First-principles data

We ran r²SCAN on ScInO<sub>2</sub> (space group R-3m, No. 166) and found that its crystallographic density D<sub>x</sub> is 5.57 g/cc, its energy relative to competing phases is 95 meV atom⁻¹, its energy of cohesion is 5.73 eV per atom and its DOS(E<sub>F</sub>) is 0.05 per eV per atom.